DFT results

With r2SCAN+rVV10, we obtain for C20H24Cl4N2O4Pd (No. 2) a shortest H–Cl bond length of 2.18 Å and a shortest Pd–Cl bond length of 2.31 Å.
With r2SCAN, we obtain for Au2NiCa8 (No. 12) a shortest Ca–Ni bond length of 2.74 Å and a shortest Ca–Au bond length of 3.01 Å.
Calculations on Ir2RuY5 (No. 55) with r2SCAN yield a shortest Y–Ru bond length of 2.71 Å and a shortest Y–Ir bond length of 2.88 Å.
Calculations on Ba6Pt2NBr3 (C2/m) with r2SCAN+rVV10 yield a shortest Ba–N bond length of 2.79 Å, a shortest Ba–Pt bond length of 3.09 Å and a shortest Ba–Br bond length of 3.39 Å.
Calculations on GaMnCrN (No. 164) with r2SCAN yield a shortest Cr–N bond length of 2.03 Å, a shortest Mn–N bond length of 2.03 Å and a shortest Mn–Ga bond length of 2.66 Å.
With r2SCAN+rVV10, we obtain for FrAmS2 (R-3m) a shortest Am–S bond length of 2.82 Å and a shortest Fr–S bond length of 3.56 Å.
Calculations on Sn3CuPt4Ca2 (No. 115) with r2SCAN yield a shortest Pt–Sn bond length of 2.60 Å, a shortest Pt–Cu bond length of 2.65 Å and a shortest Ca–Pt bond length of 3.18 Å.
With r2SCAN, we obtain for Sc2FePt9 (P4/mmm) a shortest Fe–Pt bond length of 2.74 Å, a nearest-neighbour Pt–Pt distance of 2.74 Å and a shortest Sc–Pt bond length of 2.79 Å.
With r2SCAN, we obtain for Ni2Hf4AsP (No. 6) a shortest Ni–P bond length of 2.30 Å, a shortest Ni–As bond length of 2.38 Å, a shortest Hf–Ni bond length of 2.63 Å and a shortest Hf–P bond length of 2.68 Å.
Calculations on Ag3Cu2 (No. 12) with r2SCAN yield a nearest-neighbour Cu–Cu distance of 2.46 Å, a shortest Cu–Ag bond length of 2.68 Å and a nearest-neighbour Ag–Ag distance of 2.86 Å.
With r2SCAN+rVV10, we obtain for Rb2CeSb2O6 (C2/m) a shortest Sb–O bond length of 1.94 Å, a shortest Ce–O bond length of 2.24 Å and a shortest Rb–O bond length of 3.00 Å.
With r2SCAN, we obtain for Ti7As2S2 (Imm2) a shortest Ti–S bond length of 2.41 Å and a shortest Ti–As bond length of 2.55 Å.
With r2SCAN, we obtain for Zn8Ni3Y3 (No. 71) a shortest Ni–Zn bond length of 2.42 Å, a shortest Y–Ni bond length of 2.89 Å and a shortest Y–Zn bond length of 2.93 Å.
Calculations on NiZrHfSi2 (No. 12) with r2SCAN yield a shortest Ni–Si bond length of 2.26 Å, a shortest Zr–Si bond length of 2.70 Å and a shortest Hf–Si bond length of 2.75 Å.
Calculations on Ta9Ir2S6 (No. 189) with r2SCAN yield a shortest Ta–S bond length of 2.37 Å and a shortest Ir–Ta bond length of 2.59 Å.
Calculations on MnPuF6 (Fm-3m) with r2SCAN+U yield a shortest Mn–F bond length of 2.08 Å and a shortest Pu–F bond length of 2.17 Å.
Calculations on HgMnCl4 (R-3m) with r2SCAN+U+rVV10 yield a shortest Mn–Cl bond length of 2.57 Å and a shortest Hg–Cl bond length of 2.67 Å.
Calculations on Al2CaBr8 (No. 12) with r2SCAN+rVV10 yield a shortest Al–Br bond length of 2.26 Å and a shortest Ca–Br bond length of 2.90 Å.
Calculations on Cs4GeO4 (No. 2) with r2SCAN yield a shortest Ge–O bond length of 1.78 Å and a shortest Cs–O bond length of 2.88 Å.
Calculations on Rh3NbLa2As4 (No. 115) with r2SCAN yield a shortest Rh–As bond length of 2.46 Å, a shortest Nb–As bond length of 2.60 Å and a shortest La–As bond length of 3.21 Å.
Calculations on Cr3TlO8 (No. 147) with r2SCAN+U yield a shortest Cr–O bond length of 1.61 Å and a shortest Tl–O bond length of 3.04 Å.
With r2SCAN, we obtain for SrFe2Ge2 (C2/m) a shortest Fe–Ge bond length of 2.45 Å and a shortest Sr–Ge bond length of 3.20 Å.
With r2SCAN, we obtain for In4Au5Mg (No. 1) a shortest Mg–Au bond length of 2.74 Å, a shortest Au–In bond length of 2.80 Å and a nearest-neighbour Au–Au distance of 2.81 Å.
Calculations on RhNiVNb (No. 47) with r2SCAN yield a shortest Nb–Ni bond length of 2.69 Å and a shortest V–Rh bond length of 2.69 Å.